crystal & symmetry & functional & result \\
\hline
Er2Te4SO14 & P-1 & r²SCAN shifted to the HSE06 gap & 589 nm refractive index along an indicatrix axis inclined at 18° to b 1.94; principal index of refraction at λ = 589 nm with vibration direction 41° from c 2.02; index of refraction at 589 nm along a principal axis tilted 19° from a 2.06 \\
TlHg2MnCl8 (thallium mercury manganese chloride) & P-1, no. 2 & r²SCAN+U+rVV10 shifted to the HSE06 gap & principal index of refraction at λ = 589 nm with vibration direction 48° from c 2.04; 589 nm refractive index along an indicatrix axis inclined at 25° to b 2.24; index of refraction at 589 nm along a principal axis tilted 25° from a 2.32 \\
N2PaSeY & I4mm, no. 107 & r²SCAN shifted to the HSE06 gap & n(E ⊥ c) at 589 nm 3.26; n (E ∥ c, λ = 589 nm) 2.90 \\
BGeNdO5 & P2_1/c, no. 14 & r²SCAN shifted to the HSE06 gap & n (E ∥ b, λ = 589 nm) 1.80; refractive index (589 nm, nearly ⊥ bc plane) 1.81; principal index of refraction at λ = 589 nm with vibration direction 6° from c 1.82 \\
Ba2Ge (barium germanide) & Pnma, no. 62 & r²SCAN shifted to the HSE06 gap & a-axis refractive index at 589 nm 3.37; n (E ∥ b, λ = 589 nm) 3.56; n (E ∥ c, λ = 589 nm) 3.60 \\
Cs2Sn2O3 (cesium tin oxide) & Pnma, no. 62 & r²SCAN+rVV10 shifted to the HSE06 gap & a-axis refractive index at 589 nm 2.01; n (E ∥ b, λ = 589 nm) 2.10; n (E ∥ c, λ = 589 nm) 2.05 \\
O10Si3SrY2 & P-1, no. 2 & r²SCAN shifted to the HSE06 gap & 589 nm refractive index along an indicatrix axis inclined at 26° to b 1.72; principal index of refraction at λ = 589 nm with vibration direction 42° from c 1.72; index of refraction at 589 nm along a principal axis tilted 48° from a 1.74 \\
Ba2MnAs2 & Ibam & r²SCAN+rVV10 shifted to the HSE06 gap & a-axis refractive index at 589 nm 3.33; n (E ∥ b, λ = 589 nm) 3.28; n (E ∥ c, λ = 589 nm) 4.02 \\
eldfellite-type NaO8S2V & - & r²SCAN+U shifted to the HSE06 gap & index of refraction at 589 nm along a principal axis tilted 13° from a 1.65; principal index of refraction at λ = 589 nm with vibration direction 13° from c 1.70; n (E ∥ b, λ = 589 nm) 1.71 \\
AgK2PS4 & P-1, no. 2 & r²SCAN+rVV10 shifted to the HSE06 gap & 589 nm refractive index along an indicatrix axis inclined at 15° to b 2.11; principal refractive index at 589 nm (axis nearly normal to the ab plane) 2.17; index of refraction at 589 nm along a principal axis tilted 10° from a 2.19 \\
Al2Cu2Se3Te & C2, no. 5 & r²SCAN shifted to the HSE06 gap & principal index of refraction at λ = 589 nm with vibration direction 16° from c 2.84; n (E ∥ b, λ = 589 nm) 2.86; index of refraction at 589 nm along a principal axis tilted 43° from a 2.91 \\
Th2CBr3 & C2/m & r²SCAN+rVV10 shifted to the HSE06 gap & index of refraction at 589 nm along a principal axis tilted 19° from a 1.82; n (E ∥ b, λ = 589 nm) 2.22; principal index of refraction at λ = 589 nm with vibration direction 48° from c 2.48 \\
C13H7Cl3O2 & P-1, no. 2 & r²SCAN+rVV10 shifted to the HSE06 gap & index of refraction at 589 nm along a principal axis tilted 37° from a 1.72; 589 nm refractive index along an indicatrix axis inclined at 42° to b 1.78; principal index of refraction at λ = 589 nm with vibration direction 45° from c 2.05 \\
Ba-Sr-Bi compound BaSr2Bi2 & P-3m1, no. 164 & r²SCAN+rVV10 shifted to the HSE06 gap & n(E ⊥ c) at 589 nm 4.05; n (E ∥ c, λ = 589 nm) 4.14 \\
C2H2N4O3 & P2_1/c, no. 14 & r²SCAN+rVV10 shifted to the HSE06 gap & principal refractive index at 589 nm (axis nearly normal to the ab plane) 1.73; index of refraction at 589 nm along a principal axis tilted 4° from a 1.98; n (E ∥ b, λ = 589 nm) 2.00 \\
RbNdSiSe4 & P21/m & r²SCAN+rVV10 shifted to the HSE06 gap & principal index of refraction at λ = 589 nm with vibration direction 34° from c 2.38; n (E ∥ b, λ = 589 nm) 2.46; index of refraction at 589 nm along a principal axis tilted 15° from a 2.51 \\
YTa3N6 (yttrium tantalum nitride) & P2_1/m, no. 11 & r²SCAN shifted to the HSE06 gap & index of refraction at 589 nm along a principal axis tilted 32° from a 3.38; principal index of refraction at λ = 589 nm with vibration direction 50° from c 3.85; n (E ∥ b, λ = 589 nm) 3.86 \\
Rb3HgNp2O9 (rubidium mercury neptunium oxide) & P-3m1, no. 164 & r²SCAN shifted to the HSE06 gap & n(E ⊥ c) at 589 nm 2.27; n (E ∥ c, λ = 589 nm) 2.28 \\
C5H4N2O3S2 & P-1, no. 2 & r²SCAN+rVV10 shifted to the HSE06 gap & principal index of refraction at λ = 589 nm with vibration direction 45° from c 1.60; index of refraction at 589 nm along a principal axis tilted 37° from a 2.19; 589 nm refractive index along an indicatrix axis inclined at 30° to b 2.28 \\
O12P3Sb2 & R-3, no. 148 & r²SCAN shifted to the HSE06 gap & n(E ⊥ c) at 589 nm 1.80; n (E ∥ c, λ = 589 nm) 1.79 \\
Ba2BiScS5 & Cmc21 & r²SCAN+rVV10 shifted to the HSE06 gap & a-axis refractive index at 589 nm 2.89; n (E ∥ b, λ = 589 nm) 2.96; n (E ∥ c, λ = 589 nm) 3.00 \\
LiHC2O2 & P-1 & r²SCAN shifted to the HSE06 gap & index of refraction at 589 nm along a principal axis tilted 24° from a 1.51; 589 nm refractive index along an indicatrix axis inclined at 32° to b 1.69; principal index of refraction at λ = 589 nm with vibration direction 49° from c 1.96 \\
PaSnBr6 (protactinium tin bromide) & C2/m, no. 12 & r²SCAN+rVV10 shifted to the HSE06 gap & n (E ∥ b, λ = 589 nm) 1.93; principal index of refraction at λ = 589 nm with vibration direction 7° from c 2.04; refractive index (589 nm, nearly ⊥ bc plane) 2.05 \\
IrBiP & P21/c & r²SCAN shifted to the HSE06 gap & n (E ∥ b, λ = 589 nm) 4.17; index of refraction at 589 nm along a principal axis tilted 55° from a 4.99; principal index of refraction at λ = 589 nm with vibration direction 33° from c 5.12 \\
CrHPO3·2H2O & P2_12_12_1, no. 19 & r²SCAN+U shifted to the HSE06 gap & a-axis refractive index at 589 nm 1.59; n (E ∥ b, λ = 589 nm) 1.58; n (E ∥ c, λ = 589 nm) 1.58 \\
C20H22CuO4 & P-1, no. 2 & r²SCAN+rVV10 shifted to the HSE06 gap & 589 nm refractive index along an indicatrix axis inclined at 46° to b 1.54; principal index of refraction at λ = 589 nm with vibration direction 21° from c 1.90; index of refraction at 589 nm along a principal axis tilted 34° from a 2.17 \\
CuClF & Pmmn & r²SCAN+rVV10 shifted to the HSE06 gap & a-axis refractive index at 589 nm 2.18; n (E ∥ b, λ = 589 nm) 1.62; n (E ∥ c, λ = 589 nm) 1.88 \\
Ga2O7Sb2Tl2 & P-3m1, no. 164 & r²SCAN shifted to the HSE06 gap & n(E ⊥ c) at 589 nm 2.06; n (E ∥ c, λ = 589 nm) 2.03 \\
Ba2Fe3HO22P6 & P-1, no. 2 & r²SCAN+U shifted to the HSE06 gap & index of refraction at 589 nm along a principal axis tilted 44° from a 1.73; 589 nm refractive index along an indicatrix axis inclined at 38° to b 1.74; 589 nm refractive index along an indicatrix axis inclined at 52° to b 1.78 \\
KLu(SO4)2 & R-3 & r²SCAN shifted to the HSE06 gap & n(E ⊥ c) at 589 nm 1.61; n (E ∥ c, λ = 589 nm) 1.63 \\
TlLu(SeO4)2 & P-3m1 & r²SCAN shifted to the HSE06 gap & n(E ⊥ c) at 589 nm 1.72; n (E ∥ c, λ = 589 nm) 1.75 \\
Rb3Nd2SmTe6 (rubidium neodymium samarium telluride) & C2/m, no. 12 & r²SCAN+rVV10 shifted to the HSE06 gap & refractive index n for 589 nm light polarised normal to (001) 2.60; n (E ∥ b, λ = 589 nm) 2.92; a-axis refractive index at 589 nm 2.92 \\